We ran PBE+U on GdMnSi2 (I41/amd) and found that its theoretical E_CBM − E_VBM over the mesh k-points only (may exceed the true Eg, taken as 0 if below 0.1 eV) is 0.00 eV.
We ran PBE on intermetallic Pr6IrNi6Ga16 (Fm-3m, cubic) (remark: 4f levels left out) and found that its theoretical E_CBM − E_VBM over the mesh k-points only (may exceed the true Eg, taken as 0 if below 0.1 eV) is 0.00 eV.
We ran PBE+U on Mn2Ga4O9 (Pbam) and found that its theoretical E_CBM − E_VBM over the mesh k-points only (may exceed the true Eg, taken as 0 if below 0.1 eV) is 0.58 eV.
We ran r2SCAN on brownmillerite-type FeO5ScSr2 and found that its theoretical E_CBM − E_VBM over the mesh k-points only (may exceed the true Eg, taken as 0 if below 0.1 eV) is 2.35 eV.
When MgPb3V2O9 (Cm) is calculated with PBE+U, the theoretical E_CBM − E_VBM over the mesh k-points only (may exceed the true Eg, taken as 0 if below 0.1 eV) is 2.36 eV.
When RbCuFeO2 (rubidium copper iron oxide) (C2/m, monoclinic) is calculated with r2SCAN, the theoretical E_CBM − E_VBM over the mesh k-points only (may exceed the true Eg, taken as 0 if below 0.1 eV) is 0.19 eV.
We ran PBE on Y2CoSi2 (yttrium cobalt silicide) (C2/m, monoclinic) and found that its theoretical E_CBM − E_VBM over the mesh k-points only (may exceed the true Eg, taken as 0 if below 0.1 eV) is 0.00 eV.
We ran PBE+U on intermetallic TmEu2Sn5 (Cmcm, orthorhombic) (remark: 4f levels left out) and found that its theoretical E_CBM − E_VBM over the mesh k-points only (may exceed the true Eg, taken as 0 if below 0.1 eV) is 0.00 eV.